Q: What does ωB97M-V//r2SCAN+rVV10 give for the reaction [C4H10O3Si]H* + HfCl4 → [C4H10O3Si]HfCl3* + HCl at a full inhibitor layer of butyltrihydroxysilane (bound by Si(nBu)(OH)3 + OH* → SiC4H11O3* + H2O; 4.2 per nm²), less one molecule per cell, on a-HfO2 with an OH site density of 6.7 sites/nm² (1.19 nm² cell) (remark: not checked against measurements; an unconfirmed saddle; one patch of a glass that a learned potential made; the reference layer relaxed to a lower form)?
A: The apparent activation energy relative to the separated reactants is -0.29 eV and the barrier height measured from the adsorbed state is 1.48 eV.

Q: What does transition-state theory on r2SCAN+rVV10 give for the reaction HfCp(NMe2)3 → C11H22HfN3* + H* (by C-H scission; HfCp(NMe2)3 = (cyclopentadienyl)tris(dimethylamido)hafnium) at a full inhibitor layer of aniline (bound by aniline → C6H6N* + ½ H2; 2.7 per nm²), less one molecule per cell, on bare (110) face of tungsten (1.48 nm² cell, gas at 10 Pa) (remark: not checked against measurements; an unconfirmed saddle; its electronic state is in doubt; with estimated vibrations)?
A: The log10(A / s⁻¹) for the reaction from the adsorbed state at 250 °C is 8.2 and the log10(k/s⁻¹) from the adsorbed state at 250 °C is 8.9.

Task: estimate the optB88-vdW//r2SCAN+rVV10 result for the reaction [CH3O3S]* + Ru(tmm)(CO)3 → [CH3O3S]Ru(tmm)(CO)2* + CO (Ru(tmm)(CO)3 = tricarbonyl(trimethylenemethane)ruthenium) at a full inhibitor layer of methanesulfonic acid (bound by MeSO3H → CH3SO3* + ½ H2; 5.6 per nm²), less one molecule per cell, on clean (100)-oriented TiN surface (1.78 nm² cell) (remark: not checked against measurements).
Answer: reaction energy between isolated reactants and isolated products 0.83 eV

Q: What does transition-state theory on optB88-vdW//r2SCAN+rVV10 give for bis(ethylcyclopentadienyl)ruthenium adsorbed on a full inhibitor layer of butylsilane (bound by SiH3(nBu) → SiC4H11* + ½ H2; 6.1 per nm²), less one molecule per cell, on bare (111) face of copper (1.48 nm² cell) (remark: not checked against measurements; with estimated vibrations)?
A: The activation energy of non-dissociative desorption at 250 °C (Arrhenius) is 1.01 eV, the log10 of the rate constant for non-dissociative desorption in s⁻¹ at 150 °C is 6.2, the log10 of the rate constant for non-dissociative desorption in s⁻¹ at 250 °C is 8.5 and the log10 of the rate constant for non-dissociative desorption in s⁻¹ at 350 °C is 10.1.

Task: estimate the transition-state theory on r2SCAN+rVV10 result for dicarbonyl(methylcyclopentadienyl)(nitrosyl)molybdenum adsorbed on a full inhibitor layer of bis(dimethylamino)dimethylsilane (bound by SiMe2(NMe2)2 + H* → SiC4H12N* + C2H7N; 2.1 per nm²), less one molecule per cell, on a-SiO2 with an OH site density of 4.1 sites/nm² (1.45 nm² cell, gas at 10 Pa) (remark: not checked against measurements; one patch of a glass that a learned potential made; the reference layer relaxed to a lower form; the slab has a lower form; with estimated vibrations).
Answer: log10 θ_eq of the intact molecule at 250 °C, neglecting reactions -7.4

Q: What does transition-state theory on rev-vdW-DF2//r2SCAN+rVV10 give for the reaction Mo(NtBu)2(NMe2)* + H2 → MoH(NtBu)2* + HNMe2 on hydroxylated monoclinic ZrO2(-111), with 4.5 bridging OH per nm², carrying the product of O-H* + Mo(NtBu)2(NMe2)2 → O-Mo(NtBu)2(NMe2)* + HNMe2 (1.33 nm² cell, gas at 10 Pa) (remark: not checked against measurements)?
A: The Arrhenius activation energy referenced to the adsorbed state at 250 °C is 1.65 eV, the log10(k/s⁻¹) from the adsorbed state at 250 °C is -5.3, the decadic logarithm of the reverse reaction rate constant, k in s⁻¹, at 250 °C is -1.1, the k_B T² d ln k_des/dT for the gaseous product at 250 °C is 0.64 eV, the log10 k_des (k_des in s⁻¹) for the gaseous product at 250 °C is 11.5 and the log10 of the reactive sticking coefficient at 250 °C is -18.4.

Q: What does optB88-vdW//r2SCAN+rVV10 give for the reaction [C4H7O]* + HfCp2Me2 → Me* + [C4H7O]Hf(C5H5)2Me* (HfCp2Me2 = bis(cyclopentadienyl)dimethylhafnium) at a full inhibitor layer of butanal (bound by butanal → C4H7O* + ½ H2; 3.8 per nm²), less one molecule per cell, on bare Ru(0001) (1.57 nm² cell) (remark: not checked against measurements; from a constrained structure, not a true saddle)?
A: The apparent activation energy relative to the separated reactants is -0.84 eV and the barrier height measured from the adsorbed state is 0.23 eV.

Q: What does r2SCAN+rVV10 give for the reaction Mo(MeCp)(CO)2(NO) → Mo(MeCp)(CO)(NO)* + CO (Mo(MeCp)(CO)2(NO) = dicarbonyl(methylcyclopentadienyl)(nitrosyl)molybdenum) on amorphous WO3 with 4.1 OH/nm² (model of the native oxide on W) (1.46 nm² cell) (remark: one patch of a glass that a learned potential made)?
A: The newly formed Mo-O bond length in the product is 2.08 Å.

Q: What does transition-state theory on optB88-vdW//r2SCAN+rVV10 give for the reaction Ru(dmbd)(CO)3 → Ru(dmbd)(CO)2* + CO (Ru(dmbd)(CO)3 = tricarbonyl(2,3-dimethylbutadiene)ruthenium) on (OH + H)/Si(100)-(2×1) (1 OH and 1 H per dimer, all OH on the same side of the row) (1.18 nm² cell, gas at 10 Pa) (remark: r2SCAN+rVV10 missed its lab check on sticking probabilities; with estimated vibrations)?
A: The Arrhenius activation energy referenced to the adsorbed state at 250 °C is 1.65 eV, the log10(k/s⁻¹) from the adsorbed state at 250 °C is -2.7, the decadic logarithm of the reverse reaction rate constant, k in s⁻¹, at 250 °C is 10.6 and the log10 of the reactive sticking coefficient at 250 °C is -13.7.

Task: estimate the rev-vdW-DF2//r2SCAN+rVV10 result for the reaction N-H* + Ru(tmm)(CO)3 → N-Ru(CO)3(tmm·H)* (Ru(tmm)(CO)3 = tricarbonyl(trimethylenemethane)ruthenium) at a full inhibitor layer of 1,2-ethanedithiol (bound by ethanedithiol + NH2* → C2H5S2* + NH3; 3.4 per nm²) on amorphous Si3N4, surface groups: 4.3 NH2/nm² + 4.3 NH/nm² (1.16 nm² cell) (remark: not checked against measurements; its edge-sharing tetrahedra may be unusually reactive; one patch of a glass that a learned potential made; the reference layer relaxed to a lower form; the slab has a lower form).
Answer: adsorbed-product state energy with respect to the isolated reactants 1.50 eV

Task: estimate the r2SCAN+rVV10 result for the reaction Ru(EtCp)(dmpd) → C14H19Ru* + H* (by C-H scission, on the surface's metal atoms; Ru(EtCp)(dmpd) = (2,4-dimethylpentadienyl)(ethylcyclopentadienyl)ruthenium) on distorted bare cubic TaN(100) surface (1.54 nm² cell) (remark: a structure isn't fully relaxed; its electronic state is in doubt; other bonds change too; the ideal slab's distortion is peculiar to this cell).
Answer: C–H separation at the saddle point for the bond that breaks 1.42 Å, lower bound on the magnitude of the imaginary vibrational frequency at the transition state 574 cm^-1 and ZPE contribution to the energy of the transition state measured from the separated reactants -0.23 eV